Formula & Space group & measured & Theory & Remark & Mass per unit volume [g cm⁻³] \\
\hline
CoTaNbO6 & P42nm & - & r2SCAN+U & - & 6.89 \\
BeP2O6 & C2221 & - & r2SCAN & - & 2.43 \\
SrZrPd2Sb2 (strontium zirconium palladium antimonide) & #164 & - & r2SCAN & elastically unstable & 7.43 \\
intermetallic La2PdPt3Al4 & #115 & - & r2SCAN & elastically unstable & 9.16 \\
C8H24Cl4N2Pb & Cmc21 & - & r2SCAN+rVV10 & - & 1.98 \\
Mn2RuGe (manganese ruthenium germanide) & #216 & - & r2SCAN & elastically unstable & 8.71 \\
intermetallic LaRu2Al3 & #63 & - & r2SCAN & - & 6.29 \\
Cu2BiLaO2Te2 & #99 & - & r2SCAN & elastically unstable & 7.89 \\
Sr2FePdO6 (strontium iron palladium oxide) & #148 & - & r2SCAN+U & - & 5.97 \\
ZnGe2F6 & C2/c & - & r2SCAN & - & 4.04 \\
Cu7PS6 & P213 & - & r2SCAN & - & 4.99 \\
K2TcBr2Cl4 & C2/m & - & r2SCAN+rVV10 & - & 3.24 \\
NiPt(NH3)4(C2O4)2·4H2O & I222 & - & r2SCAN+U+rVV10 & - & 2.52 \\
Sb3Se2 & #166 & - & r2SCAN+rVV10 & elastically unstable & 6.27 \\
intermetallic Ca3AgAl8 & #160 & - & r2SCAN & - & 3.00 \\
tetragonal calcium titanate & #140 & CaTiO3 (perovskite, Pnma): density = 4.0439 g/cm³ (X-ray) & r2SCAN & - & 4.04 \\
MnNbO4 (manganese niobium oxide) & #13 & MnNbO4 (rutile, P42/mnm): density = 5.02 g/cm³ (293 K, pycnometry) & r2SCAN+U & elastically unstable & 5.35 \\
intermetallic Ti6AlBi & #38 & - & r2SCAN & - & 6.11 \\
ordered Sr0.4Ca0.6 & #43 & - & r2SCAN & - & 2.02 \\
bismuth tungstate & #12 & Bi2WO6 (Pca21): density = 9.5 g/cm³ & r2SCAN & - & 9.31 \\
BaCu4F12 & Im-3m & - & r2SCAN & - & 4.39 \\
barium metavanadate & #12 & - & r2SCAN & elastically unstable & 3.68 \\
NaDy(SO4)2·H2O & P3121 & NaDy(SO4)2(H2O) (phase not stated): density = 3.78 g/cm³ (298 K, pycnometry) & r2SCAN & - & 3.86 \\
TlH5P2O8 & #15 & - & r2SCAN & - & 3.56 \\
BaCu2TiS4 (barium copper titanium sulfide) & #23 & - & r2SCAN & - & 3.96 \\
TlI-type AgCl & Cmcm & AgCl (cerargyrite, Fm-3m): density = 5.6 g/cm³ & r2SCAN & elastically unstable & 5.83 \\
SrRhF6 (strontium rhodium fluoride) & #148 & - & r2SCAN & - & 4.09 \\
SrSbSe2F & P4/nmm & - & r2SCAN+rVV10 & - & 5.38 \\
Ag2SnF6 & P42/mnm & - & r2SCAN & - & 5.05 \\
KBaVO4 (potassium barium vanadium oxide) & #62 & - & r2SCAN & elastically unstable & 4.07 \\
intermetallic Ti6Zn5Ga & #65 & - & r2SCAN & - & 6.20 \\
Ag6W3O8(TeO3)4 & C2/c & - & r2SCAN & - & 7.05 \\